Q: What does r2SCAN+rVV10 give for intermetallic AgAu [R-3m]?
A: The density is 14.85 g/cm³, the energy above competing phases is 21 meV/atom, the cohesive energy is 3.55 eV/atom and the states at Fermi level is 0.26 per eV per atom.

Q: What does r2SCAN+rVV10 give for KCd(OCN)3 [Pnma]?
A: The density is 2.81 g/cm³, the energy above competing phases is 77 meV/atom and the cohesive energy is 5.22 eV/atom.
In the lab, it shows a density of 2.65 g/cm³.

Q: What does r2SCAN+rVV10 give for Zn2SiO5 [Imm2]?
A: The density is 3.69 g/cm³, the energy above competing phases is 122 meV/atom and the cohesive energy is 4.69 eV/atom.

Q: What does r2SCAN+rVV10 give for vanadium molybdenum oxide (V2MoO8) [Cmm2]?
A: The density is 3.82 g/cm³, the energy above competing phases is 48 meV/atom and the cohesive energy is 5.82 eV/atom.

Q: What does r2SCAN give for strontium bismuth oxide (Sr4Bi6O19) [I23]?
A: The density is 6.91 g/cm³, the energy above competing phases is 66 meV/atom and the cohesive energy is 4.17 eV/atom.

Q: What does r2SCAN give for Zr5As2Te4 [R-3m]?
A: The density is 6.75 g/cm³, the energy above competing phases is 22 meV/atom, the cohesive energy is 5.08 eV/atom and the states at Fermi level is 0.28 per eV per atom.

Task: estimate the r2SCAN result for strontium yttrium oxide (SrY4O6) [Cmcm].
Answer: density 5.62 g/cm³, energy above competing phases 164 meV/atom, cohesive energy 6.57 eV/atom and states at Fermi level 0.19 per eV per atom

Task: estimate the r2SCAN result for intermetallic Ta2Nb3 [I4/mmm].
Answer: density 11.81 g/cm³, energy above competing phases 6 meV/atom, cohesive energy 7.04 eV/atom and states at Fermi level 1.35 per eV per atom

Q: What does r2SCAN+rVV10 give for magnesium indium nitride (MgIn2N2) [P6_3/mmc]?
A: The density is 6.50 g/cm³, the energy above competing phases is -5 meV/atom and the cohesive energy is 3.75 eV/atom.

Q: What does HSEsol give for AgCu7In8Te16 [I-4]?
A: The density is 6.11 g/cm³ and the energy above competing phases is 2 meV/atom.

Q: What does r2SCAN give for scandium magnesium cobalt boride (ScMgCo4B4) [Cmmm]?
A: The density is 5.87 g/cm³, the energy above competing phases is 19 meV/atom, the cohesive energy is 5.30 eV/atom and the states at Fermi level is 0.45 per eV per atom.

Task: estimate the r2SCAN result for intermetallic KBa3Pt8 [R3m].
Answer: density 13.37 g/cm³, energy above competing phases -10 meV/atom, cohesive energy 5.13 eV/atom and states at Fermi level 0.26 per eV per atom